Computed values

At the PBEsol level, the band of the bend of OH bonded to three In (the lower in wavenumber of 2 such; one mode per cell) at the reacting site before the step O-H* + MoO2Cl2 → O-MoO2Cl* + HCl on bixbyite In2O3(111) hydroxylated to 3.4 bridging OH groups per nm² (cell area 1.8 nm²) (remark: such values missed their lab check in r2SCAN+rVV10) shows a harmonic frequency of 572 cm⁻¹.
At the r2SCAN level, an O atom (bonded to 2 In, 1 Ga and 1 Zn; 2.50 Å from the defect) at an O vacancy holding two H (charge +2; as one H on metal and a hydroxyl; the missing O was bonded to 2 In, 1 Ga and 1 Zn; nearest metals Ga at 2.0 Å, In at 2.2 Å, Zn at 2.5 Å, In at 2.5 Å and Zn at 3.2 Å) in amorphous InGaZnO4 (remark: not checked against measurements; a learned potential made the glass; without the cell's charged background, about 0.2 eV higher per unit of positive charge; with the core hole its sign may differ) shows an O 1s binding energy shift without final-state effects, relative to the O average in the defect-free film of -0.17 eV and an initial-state O 1s core-level binding energy shift relative to the same atom in the defect-free structure of 0.12 eV.
According to r2SCAN-D4//ωB97X-D3(BJ), the gas-phase dissociative ionization e⁻ + TiFCl → TiF + Cl⁺ + 2 e⁻ (remark: not checked against measurements) has a thermochemical threshold at 0 K of 18.01 eV.
According to LAK on r2SCAN geometries, a Ga atom (bonded to 4 O; 3.11 Å from the defect) at an O vacancy (charge 0; the missing O was bonded to 3 In and 1 Ga; nearest metals In at 1.9 Å, In at 2.2 Å, In at 2.5 Å, Ga at 3.1 Å and Ga at 3.5 Å) in amorphous indium-gallium oxide (3:1 In:Ga) (remark: such values missed their lab check; a learned potential made the glass; it may ionize in a larger cell; includes a lasting rearrangement of the glass) has a NQCC C_Q for Ga-71 of 16.2 MHz.
At the r2SCAN+rVV10 level, one CO2 molecule on free-standing monolayer h-BN with a six-atom hole (one ring) whose 6 rim atoms each carry one H (in its physisorption well) (remark: the molecule can also react with the sheet) shows a nearest C–B distance (C in the molecule, B in the sheet) of 3.37 Å, a nearest C–N distance (C in the molecule, N in the sheet) of 3.27 Å, a longest C-O bond length in the molecule of 1.170 Å, a displacement of the most displaced sheet atom of 0.44 Å and a magnetic moment from the integrated net spin density of 0.00 Bohr magnetons.
At the r2SCAN+rVV10 level, lone yttrium atom on a free-standing one-layer h-BN membrane with a 21.8° pentagon/heptagon tilt grain boundary of the B-B bonded type (adsorption from the upper side, relaxed) shows a Bader charge of Y of 1.04 e, a Hirshfeld moment on Y of 0.86 Bohr magnetons, a spin moment of the whole cell (N↑ − N↓) of 1 Bohr magnetons, a nearest-neighbor Y–B distance of 2.38 Å and a nearest-neighbor Y–N distance of 2.59 Å.
At the r2SCAN level, an O atom (bonded to 4 In; 3.19 Å from the defect) at interstitial H (charge -1; as a hydroxyl; nearest metals Ga at 2.3 Å, Ga at 2.4 Å, Ga at 2.5 Å, In at 2.5 Å and In at 2.8 Å) in amorphous In-Ga-Zn oxide (In:Ga:Zn = 2:3:1) (remark: not checked against measurements; a learned potential made the glass; it may ionize in a larger cell; metals trap two of the electrons, and in HSE06 such forms are almost never as stable as charge +1; without the cell's charged background, about 0.2 eV higher per unit of positive charge; with the core hole its sign may differ) shows an O 1s binding energy shift without final-state effects, relative to the O average in the defect-free film of -0.16 eV and an initial-state O 1s core-level binding energy shift relative to the same atom in the defect-free structure of -0.20 eV.
According to r2SCAN, an O atom (bonded to 2 In and 2 Zn; 3.66 Å from the defect) at interstitial H (charge +1; as a hydroxyl; nearest metals Zn at 2.5 Å, Zn at 2.5 Å, In at 2.7 Å, In at 2.9 Å and Zn at 3.1 Å) in amorphous indium-zinc oxide (1:2 In:Zn) (remark: such values missed their lab check; a learned potential made the glass; includes a lasting rearrangement of the glass; the sign means little, as η is near 1) has a nuclear quadrupole coupling constant C_Q of ¹⁷O of 1.86 MHz and an EFG asymmetry parameter η of 0.99.
According to ωB97M-V//ωB97X-D3(BJ), O⁻ production by DEA to gas-phase WOF4(AsH3) with WF4(AsH3) as the neutral fragment (remark: not checked against measurements) has a thermochemical threshold at 0 K of 5.49 eV.
According to ωB97M-V/SMD//B3LYP-D4 with no outer waters, the aqueous conversion of [As(C2H4NO2)(OH)5]⁻ (octahedral, singlet, ligand bound by 1 amine N) to [AsO2(C2H4NO2)(OH)]⁻ (tetrahedral, singlet, ligand bound by 1 amine N) (balanced by liquid water; ligand, in any protonation state: glycinate) (remark: not checked against measurements) has a ΔG⦵ at 25 °C of -1.7 kJ/mol.
At the B3LYP-D4/C-PCM with no outer waters level, [Pd(OH)2(H2O)2] in water (singlet with a square-planar ligand arrangement) shows a Pd–O(hydroxo) bond length of 1.974 Å and a Pd–OH2 bond length of 2.125 Å.
At the PW6B95-D3(BJ)//ωB97X-D3(BJ) level, the vapor-phase oxidative addition (OA) step Ru(CO)4 + NH3 → RuH(NH2)(CO)4 (remark: the same calculation in ωB97M-V missed its lab check on activation energies) shows an activation enthalpy at 298 K relative to the separated reactants on the singlet surface of 93.5 kJ/mol.
According to HSE06 on r2SCAN geometries, an In atom inserted into amorphous SiBCN containing 8% H (charge state +1, EF at midgap, averaged over the lowest-energy site of each cell) (remark: not checked against measurements; the glass is a bond-switching model; the guest binds to a flaw of the glass in some cells; the glass settled further in some cells) has a solution energy relative to a free indium atom of -1.92 eV.
According to harmonic transition-state theory on RPBE//rev-vdW-DF2, the reaction Ir(Cp)* → Ir* + (Cp)* on Ir(111) precovered with 5.8 O per nm² (surface cell area 1.03 nm²) (remark: DFT didn't follow the whole path) has a base-10 logarithm of the forward reaction rate constant in s⁻¹ at 200 °C of -23.0, a base-10 logarithm of the forward reaction rate constant in s⁻¹ at 300 °C of -17.2, a base-10 logarithm of the forward reaction rate constant in s⁻¹ at 400 °C of -13.1 and a log₁₀(k_−1/s⁻¹), reverse step, per site with θ = 1 for each reacting adsorbate, T = 300 °C of -5.8.
According to rev-vdW-DF2, an overlayer of SiF on Si-terminated HfSi(210) (b < c < a setting) (surface cell area 1.07 nm²) has a work function at an adsorbate density of 3.7 nm⁻² of 5.49 eV, an average QTAIM (Bader) charge per adsorbate at 3.7 nm⁻² of -0.27 e, a work function at an adsorbate density of 7.5 nm⁻² of 6.25 eV, an average QTAIM (Bader) charge per adsorbate at 7.5 nm⁻² of -0.25 e, a work function at an adsorbate density of 9.4 nm⁻² of 6.37 eV and an average QTAIM (Bader) charge per adsorbate at 9.4 nm⁻² of -0.23 e.
According to ωB97M-V//ωB97X-D3(BJ), the gas-phase conversion of Ni(CH2CHCH2)2 to Ni(CH2CHCH2)(CH3O) via protonolysis by CH3OH with release of CH3CHCH2 (remark: this method missed its lab check on activation energies; the saddle lies below the separated products; part of the path wasn't followed, so the barrier may be higher) has an activation enthalpy at 298 K relative to the separated reactants on the singlet surface of 49.5 kJ/mol.